Simulation summary

Formula  Symmetry  Case  Functional  Remark  Result
9R-barium manganese trioxide  #166  (10-14) facet, top layer a half-occupied layer of O, then Mn  r2SCAN+U  -  moment within spheres of topmost atoms (Mn) 2.28 μB
Ba6Mn5O16  #64  (001) facet, top layer a half-occupied layer of O, then Mn  r2SCAN+U  -  outer atoms move out from slab middle (O) -0.31 Å
Na3O3Sb  #217  hydrogen interstitial defect  r2SCAN with HSE06 band edges  -  zero phonon line (hole capture at charge 0) 2.20 eV; relaxation energy (hole capture at charge 0) 1.48 eV; mean phonon energy (hole capture at charge 0) 29 meV; lower bound on the Huang Rhys factor (hole capture at charge 0) 50.6; classical barrier to nonradiative capture (hole capture at charge 0) 0.09 eV; emission peak if radiative (hole capture at charge 0) 0.73 eV
Fr3LuO8P2  #164  substitutional chlorine impurity at the oxygen site, Wyckoff position 2d (1/3, 2/3, 0.87)  r2SCAN with HSE06 band edges  -  emission width at 300 K (hole capture at charge 0) 0.96 eV
Ba6InIr  #12  -  r2SCAN+rVV10  -  layer spacing in the crystal 6.48 Å; shortest contact between layers 4.26 Å
LaN4PZn2  #121  (101) facet, top layer a half-occupied layer of La, then N  r²SCAN  -  empty surface states below conduction bottom 0.73 eV; tensile surface stress averaged over directions 2.0 N/m
Mg6Pd  #63  (110) facet, top layer Mg, then 2 Mg  r²SCAN  -  work function 3.64 eV
1T-tin(IV) sulfide  -  substitutional iron impurity at the tin site  r2SCAN+rVV10 with HSE06 band edges  further charges may be stable  zero phonon line (hole capture at charge -1) 1.43 eV; relaxation energy (hole capture at charge -1) 0.25 eV; mean phonon energy (hole capture at charge -1) 28 meV; lower bound on the Huang Rhys factor (hole capture at charge -1) 9.1; classical barrier to nonradiative capture (hole capture at charge -1) 1.35 eV; emission peak if radiative (hole capture at charge -1) 1.17 eV
CuMg3O4  #221  (210) facet, top layer Mg2O2, then CuMgO2  r²SCAN  -  work function 3.58 eV
NaP15  #2  (1-10) facet, top layer a half-occupied layer of P, then 2 P, 2 P, P, a half-occupied layer of P and 2 P  r2SCAN+rVV10  -  surface energy 0.23 J/m2
cinnabar mercuric telluride  -  mercury-on-tellurium antisite defect  HSE  -  transition level above valence band (0/-2) 0.91 eV; transition level below conduction band (0/-2) 0.05 eV
Ca2O4Ti  #139  (100) facet, top layer Ca2O4Ti, then Ca2O4Ti, from the bulk band edges  r²SCAN  -  ionization energy 5.06 eV
MgZn3S4  I-42m  interstitial S  r2SCAN with HSE06 band edges  -  unpaired electrons (charge +2) 0.00; unpaired electrons (charge +1) 1; unpaired electrons (charge 0) 0.00; unpaired electrons (charge -2) 0.00
tungstenite (tungsten disulphide)  #194  substitutional nitrogen impurity at the sulfur site paired with a substitutional oxygen impurity at the sulfur site  HSE  shallow levels aren't counted  lowest stable charge -1 e
orthorhombic dimanganese boride  -  (111) facet, top layer Mn, then 2 Mn  r²SCAN  -  tensile surface stress averaged over directions 0.3 N/m
Ba4P2O  I4/mmm  (101) surface, ending in Ba over P, from the bulk band edges  HSE  -  ionization energy 2.33 eV